Computed values

BeCsAs [P6_3/mmc, #194] by HSE06 hybrid DFT => theoretical band gap 1.04 eV
MoTeS4 [P2/m, #10], +2% biaxial strain in the (100) plane by DFT-LDA => density of states within about 0.2 eV of the Fermi level 0.699 states/eV per atom, spin polarisation near the Fermi level 2.29 %, largest spin moment on one atom 1.039 μB
Ga2NiFe5 [I4/mmm, #139], -3% biaxial strain in the (100) plane by HSE06 hybrid DFT (remark: without LO-TO splitting) => top optical phonon 315 cm⁻¹
V2Ga [I4/mmm] by DFT-LDA => energy of formation -0.23 eV per atom
Li3Au [Pm-3m, #221] by HISS (remark: doubtful) => mean Fermi velocity 8.018 10⁵ m/s
Zr6CN5 [P-31m, #162] by PET-MAD-S 1.6 (machine-learned potential) => elastic constant C44 129.6 GPa, Poisson's ratio (Hill average) 0.229, longitudinal speed of sound in a polycrystal 7.911 km/s, transverse speed of sound in a polycrystal 4.689 km/s, elastic Debye temperature 672.0 K
fluorite-type PtSn2 [Fm-3m], -2.4% biaxial strain in the (110) plane by PET-OMAD-S (machine-learned potential) => energy relative to the unstrained cell 7.001 meV/atom, mean in-plane stress, positive in tension -2.186 GPa
Zn3LiRbO4 [Cm, #8] by DFT-LDA => hole mass (harmonic mean over directions) 0.903 m_e
TiSi [P4/mmm, #123] by GAM (remark: without LO-TO splitting) => top optical phonon 443 cm⁻¹
CdLiAgO2 [P3m1, #156], on the lattice of NaLiCdO2 by r2SCAN meta-GGA => mean distance to the nearest neighbour 2.141 Å, mean distance from the Ag site to its 9 nearest neighbours 2.524 Å
Ga2InAlS4Se2 [P1, #1], +1.6% uniaxial strain along [010] by r2SCAN meta-GGA => energy relative to the unstrained cell 0.873 meV/atom, uniaxial stress, positive in tension 0.720 GPa
ordered Mg0.5Zn0.5O [P4/nmm, #129], at 3 GPa by r2SCAN meta-GGA => volume 9.4 Å³ per atom
Fr2AsOCl4F [I4mm, #107] by HSE06 hybrid DFT => lattice constant c 10.78 Å, density 4.179 g/cm³, mean distance to the nearest neighbour 2.420 Å, shortest distance from O to its first shell of neighbours 1.651 Å, longest distance from O to its first shell of neighbours 1.651 Å
Nb5Ti [Cmmm, #65], at 7.5 GPa by vdW-DF-cx => theoretical band gap 0.00 eV
Zr3MoSTe7 [P3m1, #156] by r2SCAN+rVV10 => energy of formation -0.88 eV per atom
Ag3AuCa [I4mm, #107] by HSE06 hybrid DFT => density of states within about 0.2 eV of the Fermi level 0.357 states/eV per atom